| compound | symmetry | system | measured | method | remark | result |
|---|---|---|---|---|---|---|
| Al$_{2}$GaFe$_{3}$ | P4/mmm | - | - | DFT (r2SCAN) | - | density ρ 6.29 g/cm^3; signed distance to the hull of all other phases (positive above) 7 meV/atom; cohesive energy (E$_{coh}$) 4.21 eV/atom; N(E$_{F}$) 0.20 per eV per atom |
| PtNiFe$_{7}$Ta$_{3}$ | P3m1 | - | - | DFT (r2SCAN) | - | V/N 13.1 Å^3/atom |
| Mo$_{2}$LiO$_{4}$ | Imma | - | - | PBEsol+DMFT at 600 K | - | smaller of the magnetic-ion shares of the valence and conduction band edge states in DMFT, taken as 0 when no gap exists or a wide band sets it 0.00 % |
| alpha-AlNa$_{3}$H$_{6}$ | - | - | - | DFT (r2SCAN) | - | B$_{0}$ 33 GPa |
| AlMn$_{2}$C | P6$_{3}$/mmc | - | - | DFT (r2SCAN) | - | density ρ 5.47 g/cm^3; signed distance to the hull of all other phases (positive above) -6 meV/atom; cohesive energy (E$_{coh}$) 4.62 eV/atom; N(E$_{F}$) 0.33 per eV per atom |
| Ru5ZnSi4 | R-3m | (10-17) surface | - | DFT (r2SCAN) | - | workfunction 4.73 eV |
| V$_{4}$SrO$_{8}$ | C2/m | - | - | r2SCAN+U | - | density ρ 3.93 g/cm^3; signed distance to the hull of all other phases (positive above) 86 meV/atom |
| HfSr$_{2}$S$_{4}$ | Pbca | (010) surface plane | - | r2SCAN+rVV10 | - | surface energy γ 0.63 J m⁻² |
| Ni$_{3}$Li$_{4}$O$_{3}$F$_{4}$ | I4/mmm | (001) surface plane | - | r2SCAN+U | - | surface energy γ 0.45 J m⁻² |
| TiAlN$_{2}$ | P4/mmm | - | Ti0.5Al0.5N (alloy): Young's modulus = 450 GPa (film, approximate, sputtered coating, residual stress -1.5 GPa) | DFT (r2SCAN) | - | shear modulus G 203 GPa; E 490 GPa |
| CsTb2Ag3Se5 | Cmcm | - | - | r2SCAN+rVV10 | - | B$_{0}$ 49 GPa |
| ScAsO$_{3}$ | R3m | - | - | hybrid DFT (HSE06) | - | theoretical minimum direct energy gap 5.83 eV; density ρ 3.83 g/cm^3; signed distance to the hull of all other phases (positive above) 28 meV/atom |
| V$_{4}$Zn$_{2}$O$_{9}$ | P$\bar{1}$ | - | - | r2SCAN+U | - | ΔE$_{f}$ -2.25 eV/atom |
| AsCu2LiS4 | I-42m, No. 121 | - | - | DFT (r2SCAN) | - | shear modulus G 27 GPa; E 71 GPa |
| Mg$_{2}$CaP$_{2}$ | P$\bar{3}$m1 | - | - | the RPA on formation and cohesion (on r2SCAN's orbitals) | - | cohesive energy in the random-phase approximation 3.35 eV/atom; RPA formation energy -1.15 eV/atom |
| Sn$_{3}$InTe$_{4}$ | P4/mmm | (110) surface plane | - | DFT (r2SCAN) | - | workfunction 4.31 eV |
| CrLaAsO | P4/nmm | - | - | DFT (r2SCAN) | - | ΔE$_{f}$ -2.03 eV/atom |
| Li2Cr4Si4O13 | P-1 | - | - | r2SCAN+U | - | theoretical minimum direct energy gap 2.55 eV |
| Ni$_{2}$Sr$_{3}$H$_{9}$ | P$\bar{3}$m1 | - | - | DFT (r2SCAN) | - | B$_{0}$ 60 GPa |
| ZnCd$_{2}$Se$_{2}$S | Cmc2$_{1}$ | - | - | derived from G0W0 from HSE06 | - | band gap increase from HSE06 to G0W0 0.45 eV |
| YTaN2 | Pnma | (112) surface | - | DFT (r2SCAN) | - | surface energy γ 1.69 J m⁻² |
| TaGa$_{3}$Ca$_{3}$Si$_{2}$O$_{14}$ | P321 | - | - | derived from the RPA on formation and cohesion (on r2SCAN's orbitals) | - | ΔE$_{f}$ per O atom (RPA) -4.82 eV |
| CoMgDy$_{4}$ | F$\bar{4}$3m | (100) surface plane, treated as non-magnetic | - | DFT (r2SCAN) | - | surface energy γ 1.12 J m⁻² |
| mullite-type Fe$_{4}$Bi$_{2}$O$_{9}$ | - | - | - | the RPA on the spins' coupling (on r2SCAN+U's orbitals) | - | RPA ferromagnetic stabilization energy -191 meV per magnetic atom |
| barium hexafluorostannate (BaSnF6) | R-3m, rhombohedral | (11-20) facet | - | r2SCAN+rVV10 | - | IP 9.62 eV |
| ScCoAl | Amm2 | - | - | DFT (r2SCAN) | the magnetic order is undecided | maximum local magnetic moment 1.68 μ_B; saturation magnetic polarisation J$_{s}$ 0.00 T; magnitude of the spin polarisation P at the Fermi energy 0.00 %; energetic preference for ferromagnetism over the lowest-lying alternative ordering -1 meV per magnetic atom |
| rock-salt KBr | Fm$\bar{3}$m | - | - | diffusion Monte Carlo on cohesion (with LDA's fixed nodes, against r2SCAN+rVV10) | - | DMC correction to E$_{coh}$ 0.01 eV/atom |
| Tc$_{2}$WSi | Fm$\bar{3}$m | - | - | DFT (r2SCAN) | - | B$_{0}$ 304 GPa |
| Mg5Te4Se | P3m1 | - | - | hybrid DFT (HSE06) | - | theoretical band gap 2.71 eV |
| Sr3Rh2O7 | I4/mmm | - | - | DFT (r2SCAN) | the magnetic order is undecided | net magnetic moment μ 0.18 μ_B/atom |
| Fe13Co2 | C2/m | (100) surface | - | DFT (r2SCAN) | - | workfunction 4.35 eV |
| MoCaF$_{6}$ | R$\bar{3}$ | - | - | the RPA on the spins' coupling (on r2SCAN+U's orbitals) | too small to rank the orders | RPA ferromagnetic stabilization energy 0.0 meV per magnetic atom |